Simulation summary

[DFT (r2SCAN)] NiMoTi₂ (P4/mmm, tetragonal), (110)-oriented surface, thickness t = 4.4 Å: D(E) averaged from about 0.2 eV below to about 0.2 eV above EF = 1.102 states/eV per atom
[r2SCAN+D3(BJ)-ATM+SOC] Mg5Rh4Ga2 (P-1), (001) surface, 14.9 Å film: D(E) averaged from about 0.2 eV below to about 0.2 eV above EF = 0.343 states/eV per atom